{"compound": "a-Te₇₇Se₁₄Ge₉", "method": "r²SCAN with HSE06's shift", "remark": "a learned potential made the glass", "n at 1550 nm": 4.431}
{"compound": "a-Se₃₁Te₂₇Ge₂₁Si₂₁", "method": "r²SCAN with HSE06's shift", "remark": "a learned potential made the glass", "n at 1550 nm": 2.926}
{"compound": "amorphous Ge50Se50", "method": "r²SCAN with HSE06's shift", "remark": "a learned potential made the glass", "n at 1550 nm": 3.547}
{"compound": "amorphous Si15Se71S14", "method": "r²SCAN with HSE06's shift", "remark": "a learned potential made the glass", "n at 1550 nm": 2.295}